Simulation summary

| Compound | Symmetry | System | Method | Computed energy gap [eV] |
|---|---|---|---|---|
| Pb1 Pt7 | Fm-3m | - | OFR2 | 0.00 |
| Ag1 Cu3 In5 | I-4m2 | [001]–[100] shear strain: +3% | BLYP | 0.00 |
| BeHgSn2As4 | I-4 | - | HSE06 | 0.45 |
| CaSnC2O6 | R-3 | - | SCAN | 3.97 |